Simulation summary

a calculation of effective masses (r2SCAN on HSE06's structure, without spin-orbit coupling) gives thortveitite-type Sc2Ge2O7 (space group C2/m) a smallest principal effective mass of holes of 4.48 m_e, a maximum eigenvalue of the hole effective-mass tensor of 10.88 m_e, an energy separation to the next band at the valence band maximum of 0.28 eV, a smallest splitting between the lowest and next conduction bands near the conduction band minimum of 0.27 eV and a minimum splitting between the top two valence bands near the VBM of 0.08 eV.
a calculation of effective masses (r2SCAN on HSE06+D3's structure, without spin-orbit coupling) predicts that RbAgTe (space group Pnma, no. 62) has a smallest principal effective mass of holes of 0.26 m_e, a maximum eigenvalue of the hole effective-mass tensor of 1.00 m_e, an energy separation to the next band at the valence band maximum of 0.12 eV, a smallest splitting between the lowest and next conduction bands near the conduction band minimum of 0.48 eV and a minimum splitting between the top two valence bands near the VBM of 0.06 eV.
a calculation of effective masses (r2SCAN on HSE06+D3's structure, without spin-orbit coupling) gives CuBr-IV (space group P4/nmm, no. 129) a smallest principal effective mass of holes of 1.44 m_e, a maximum eigenvalue of the hole effective-mass tensor of 1.84 m_e, an energy separation to the next band at the valence band maximum of 0.00 eV, a smallest splitting between the lowest and next conduction bands near the conduction band minimum of 2.72 eV and a minimum splitting between the top two valence bands near the VBM of 0.00 eV. In the lab, CuBr (F-43m) shows a hole mass of 1.4 m_e.
a calculation of effective masses (r2SCAN on HSE06+D3's structure, without spin-orbit coupling) gives In3AsSe2S (space group Amm2, no. 38) a smallest principal effective mass of holes of 0.33 m_e, a maximum eigenvalue of the hole effective-mass tensor of 14.37 m_e, an energy separation to the next band at the valence band maximum of 0.24 eV, a smallest splitting between the lowest and next conduction bands near the conduction band minimum of 0.74 eV and a minimum splitting between the top two valence bands near the VBM of 0.23 eV.